Calculated properties

At the r2SCAN level, the neutral Hg_Se defect (site 3 of 4) in HgZn₅Se₆ in R3 (vs. pure elements, 24 atoms/cell) shows a formation energy of 4.20 eV.
According to r2SCAN, Sc₂IrCu in Fm3̄m has a density of states within about 0.4 eV of the Fermi level of 0.550 states/eV per atom.
At the PBEsol level, the Na_In defect in indium orthovanadate in Cmcm (sublattice concentration 1/6) shows a net spin moment of the cell of 2 μB and a largest spin moment on one atom of 0.117 μB.
According to HSE06, a (010) film of Ce2Ru2Al (about 10 Å thick) has a density of states within about 0.2 eV of the Fermi level of 0.892 states/eV per atom.